When trigonal Zr4Si2CN (P-3m1) is calculated with r2SCAN, the C33 is 295.9 GPa, the C44 is 127.4 GPa, the Poisson's ratio (Hill) is 0.251, the isotropic aggregate VP is 7.116 km/s, the shear sound speed (polycrystalline) is 4.101 km/s and the θD from elastic constants is 539.7 K. When tetragonal Ag2MoTe4 (I-42m) is calculated with rev-vdW-DF2, the C33 is 29.49 GPa, the C44 is 12.56 GPa and the Poisson's ratio (Hill) is 0.261. When Co2AlGa2 (P-3m1) is calculated with PBEsol, the C33 is 344.0 GPa, the C44 is 63.81 GPa, the Poisson's ratio (Hill) is 0.286, the isotropic aggregate VP is 5.992 km/s, the shear sound speed (polycrystalline) is 3.282 km/s and the θD from elastic constants is 460.6 K. We ran HSE06 on hexagonal KYO2 (P63/mmc) (at 10 GPa) and found that its C33 is 201.6 GPa, its C44 is 50.02 GPa, its Poisson's ratio (Hill) is 0.282, its isotropic aggregate VP is 6.934 km/s, its shear sound speed (polycrystalline) is 3.818 km/s and its θD from elastic constants is 518.5 K. When rhombohedral Ta4Mo (R-3m) is calculated with PBEsol, the C33 is 333.6 GPa, the C44 is 78.60 GPa, the Poisson's ratio (Hill) is 0.352, the isotropic aggregate VP is 4.467 km/s, the shear sound speed (polycrystalline) is 2.135 km/s and the θD from elastic constants is 277.5 K. When trigonal Mg2Zn2Se3Te (P3m1) is calculated with r2SCAN, the C33 is 101.4 GPa, the C44 is 16.25 GPa, the Poisson's ratio (Hill) is 0.325, the isotropic aggregate VP is 4.252 km/s, the shear sound speed (polycrystalline) is 2.164 km/s and the θD from elastic constants is 243.6 K. We ran r2SCAN on Ca6SiGeO2 (P4/mmm) and found that its C33 is 142.4 GPa, its C44 is 54.22 GPa, its Poisson's ratio (Hill) is 0.169, its isotropic aggregate VP is 6.862 km/s, its shear sound speed (polycrystalline) is 4.331 km/s and its θD from elastic constants is 515.0 K. We ran r2SCAN on trigonal CsGaCdCl6 (P312) and found that its C33 is 23.33 GPa, its C44 is 6.54 GPa, its Poisson's ratio (Hill) is 0.343, its isotropic aggregate VP is 3.056 km/s, its shear sound speed (polycrystalline) is 1.495 km/s and its θD from elastic constants is 157.4 K. When tetragonal lanthanum tantalate (I41/amd) is calculated with r2SCAN, the C33 is 250.3 GPa, the C44 is 33.08 GPa, the Poisson's ratio (Hill) is 0.359, the isotropic aggregate VP is 5.137 km/s, the shear sound speed (polycrystalline) is 2.411 km/s and the θD from elastic constants is 317.0 K. We ran PBEsol on RbKZrCl6 (I-4) and found that its C33 is 16.16 GPa, its C44 is 3.41 GPa, its Poisson's ratio (Hill) is 0.326, its isotropic aggregate VP is 2.425 km/s, its shear sound speed (polycrystalline) is 1.232 km/s and its θD from elastic constants is 134.5 K. We ran r2SCAN on cubic Fe3Cu (Pm-3m) (remark: doubtful: this method may have relaxed the cell to another structure than the given one) and found that its C33 is 196.7 GPa and its C44 is 47.18 GPa. When Nb3TaRu4 (P4/mmm) is calculated with HSE06, the C33 is 359.5 GPa, the C44 is 62.69 GPa, the Poisson's ratio (Hill) is 0.345, the isotropic aggregate VP is 5.704 km/s, the shear sound speed (polycrystalline) is 2.773 km/s and the θD from elastic constants is 370.5 K. When Rb2NaBi (P63/mmc) (on the lattice of K2NaBi) is calculated with LDA, the C33 is 45.59 GPa, the C44 is 7.79 GPa, the Poisson's ratio (Hill) is 0.290, the isotropic aggregate VP is 2.755 km/s, the shear sound speed (polycrystalline) is 1.498 km/s and the θD from elastic constants is 150.5 K. When hexagonal Lu3O (P63/mcm) is calculated with HSE06, the C33 is 153.4 GPa, the C44 is 51.98 GPa, the Poisson's ratio (Hill) is 0.244, the isotropic aggregate VP is 3.615 km/s, the shear sound speed (polycrystalline) is 2.103 km/s and the θD from elastic constants is 247.6 K. We ran r2SCAN on tetragonal TaWB (P4/mbm) and found that its C33 is 498.7 GPa, its C44 is 179.4 GPa, its Poisson's ratio (Hill) is 0.239, its isotropic aggregate VP is 5.800 km/s, its shear sound speed (polycrystalline) is 3.396 km/s and its θD from elastic constants is 477.8 K. When tetragonal ZnNiN (P4/mmm) is calculated with PBEsol, the C33 is 569.6 GPa, the C44 is 29.29 GPa, the Poisson's ratio (Hill) is 0.376, the isotropic aggregate VP is 5.689 km/s, the shear sound speed (polycrystalline) is 2.533 km/s and the θD from elastic constants is 384.7 K.